Crystal	Space group	Theory	Computed band gap [eV]	lab value
Os3Re	P6_3/mmc	r2SCAN	0.0	-
O3PbTi	Pbam	r2SCANh	2.6	-
Na3AgAu2Se3	Pnma	r2SCANh	2.4	-
CMgN2	I-42d	DD-RSH-CAM	6.0	-
NaNbO5Si	Pnma	HSE06	4.8	-
Cr3FeO6	R3	r2SCAN+U	1.9	-
AlLiS4Zn2	I-4	r2SCANh	4.2	-
SnGeSe2	Cm	HSE06	0.5	-
Se5S	C2	HSEsol	1.9	-
Nb2O6Pb	R3m	r2SCAN	2.9	-
GaNbO4	I4_1md	HSE06	3.5	-
In4Ir3Ru	Im-3m	r2SCAN+rVV10	0.0	-
Au3HP4Si4	R3m	r2SCAN	1.4	-
AgCl	P6_3/mmc	DD-r2SCANH with spin-orbit coupling	3.9	AgCl (phase not stated): band gap = 3.2 eV (50 K)
Ge5P6	C2/m	HSE06	1.2	-
F6Mg2Zn	Cmmm	DD-r2SCANH with spin-orbit coupling	11.3	-